Simulation summary

Within PBEsol, ordered InSb0.5P0.5 (P-4m2) is found to have a bulk modulus K of 52 GPa.
Within PBEsol, Ga4C3 (R-3m) is found to have a bulk modulus K of 148 GPa.
Within PBEsol, ordered TaGe0.5Si1.5 (P4/nmm) is found to have a bulk modulus K of 186 GPa.
Within Stillinger-Weber (force field), Cd2ZnTe3 (Cmc21) is found to have a bulk modulus K of 46 GPa.
HfTiMnIr (P4mm) was studied in MACE-MPA-0 (machine-learned potential), where its bulk modulus K equals 171 GPa.
YScPdPt (Amm2) was studied in PET-OMat-S (machine-learned potential), where its bulk modulus K equals 99 GPa.
RaAgSF (P4/nmm) was studied in PET-MAD-S 1.6 (machine-learned potential), where its bulk modulus K equals 49 GPa.
Ca2CdP2 (P3m1) was studied in PBEsol, where its bulk modulus K equals 53 GPa.
Zr4C2SbP (P-6m2) was studied in PET-OMat-S (machine-learned potential), where its bulk modulus K equals 147 GPa.
ZrMoSe4 (P-6m2) was studied in LDA, where its bulk modulus K equals 48 GPa.
LiNbIrTl (F-43m) was studied in PBEsol, where its bulk modulus K equals 166 GPa.
Cs3LiMoWO8 (P3m1) was studied in PBEsol, where its bulk modulus K equals 20 GPa.